DFT results

| compound | symmetry | functional | formation energy from the elements [eV/atom] |
|---|---|---|---|
| HfTi6Nb | No. 38 | r²SCAN | 0.07 |